BaMgF4 (Cmc21) was studied in r2SCAN+rVV10, where its shear modulus equals 36 GPa and its Young's modulus equals 90 GPa. Experiment gives BaMgF4 (Cmc21) a shear modulus of 33.18 GPa (orthorhombic, 293 K, Hill average of single-crystal constants, ultrasonic pulse).
Within r2SCAN+rVV10, ordered Ga0.5Al1.5Te3(100) surface (No. 1) (remark: may be polar) is found to have a surface energy γ of 0.55 J/m^2.